Calculated properties

Formula & Case & Theory & Remark & Work function with the adsorbate present [eV] \\
\hline
1 ML H(fcc)/Ru(0001) & reacted Hf(NEtMe)4 (turned into C12H33HfN4 (with H from the slab, with no bond to the surface)), θ = 0.63 nm⁻² & r²SCAN on r²SCAN+rVV10 geometries & other products may be lower & 3.07 \\
(2×2) phase of fcc-site O on Ir(111) at 1/4 ML coverage & reacted SOCl2 (split into ClOS (on Ir and O) and Cl (on Ir)), θ = 0.98 nm⁻² & r²SCAN on r²SCAN+rVV10 geometries & other products may be lower & 5.98 \\
clean Cu(111) surface & intact adsorbed SF4, θ = 1.14 nm⁻² & r²SCAN on r²SCAN+rVV10 geometries & - & 4.96 \\
clean (001)-oriented C54 TiSi$_{2}$ surface & intact adsorbed ZnMe2, θ = 0.64 nm⁻² & r²SCAN on r²SCAN+rVV10 geometries & the thin slab distorts; the surface is metastable, as it has a lower form & 3.71 \\
bare RuAl(110) & intact adsorbed EtNH2, coverage 1.00 per nm² & r²SCAN on r²SCAN+rVV10 geometries & - & 3.65 \\